BiGa2RuO8 in Cmmm, No. 65 by DFT (r2SCAN) -> one-dimensional r.m.s. amplitude of vibration of bismuth atoms at 0 K 0.027 Å, one-dimensional r.m.s. amplitude of vibration of gallium atoms at 0 K 0.037 Å, one-dimensional r.m.s. amplitude of vibration of ruthenium atoms at 0 K 0.028 Å, one-dimensional r.m.s. amplitude of vibration of oxygen atoms at 0 K 0.054 Å
CaFeAsF in P4/nmm, No. 129 by DFT (r2SCAN) -> one-dimensional r.m.s. amplitude of vibration of calcium atoms at 0 K 0.051 Å, one-dimensional r.m.s. amplitude of vibration of iron atoms at 0 K 0.044 Å, one-dimensional r.m.s. amplitude of vibration of arsenic atoms at 0 K 0.041 Å, one-dimensional r.m.s. amplitude of vibration of fluorine atoms at 0 K 0.061 Å
γ-silver iodide by r2SCAN+rVV10 -> one-dimensional r.m.s. amplitude of vibration of silver atoms at 0 K 0.065 Å, one-dimensional r.m.s. amplitude of vibration of iodine atoms at 0 K 0.054 Å
C15 TaCo2 in Fd-3m by DFT (r2SCAN) -> one-dimensional r.m.s. amplitude of vibration of tantalum atoms at 0 K 0.031 Å, one-dimensional r.m.s. amplitude of vibration of cobalt atoms at 0 K 0.037 Å